Calculated properties

Within r²SCAN, trigonal Hf3Ti4TlPbB12 [P3m1] is found to have a density of 8.98 g/cm³, an energy above competing phases of 62 meV/atom, a cohesive energy of 6.47 eV/atom and a states at Fermi level of 0.18 per eV per atom.

Within HSE, orthorhombic BeGaPSe [Pmn21] is found to have a theoretical least direct gap of 2.32 eV and a density of 4.16 g/cm³.

rhombohedral Bi2GeS4 [R-3m] was studied in HSE06+D3, where its theoretical band gap equals 1.04 eV.

Within HSE, monoclinic Na24AuV7Cl48 [C2/m] is found to have a volume of 28.0 Å³/atom.

tetragonal B2AsP [I-42d] was studied in r2SCAN+rVV10, where its density equals 4.22 g/cm³, its energy above competing phases equals 11 meV/atom and its cohesive energy equals 5.09 eV/atom.

Within r²SCAN, KV6Si8O24 [C2/m] (remark: the magnetic order is undecided) is found to have a largest atomic moment of 2.04 μB, a magnetisation of 0.08 T, a size of the spin polarisation at Fermi level of 43 % and a lead of parallel spins over the best other order of -75.2 meV per magnetic atom.

ZrTiO4 [I41/a] was studied in r2SCAN+U, where its volume equals 10.8 Å³/atom.

MgCu3 [R3m] was studied in r²SCAN, where its magnetic moment equals 0.00 μB/atom.

Within DD-r2SCANH, chalcopyrite BeCN2 is found to have a theoretical band gap of 6.00 eV.

Within r²SCAN, tetragonal NbCoNi14Cu14H16 [P4] is found to have a theoretical band gap of 0.00 eV.

RbLi2Mn2SiAs [P4/nmm] was studied in r²SCAN, where its magnetic moment equals 0.00 μB/atom.

Within r²SCAN, hexagonal TiTcSi [P-62m] (elements: metals) is found to have an energy of the cheapest swap of two unlike atoms of 2.12 eV.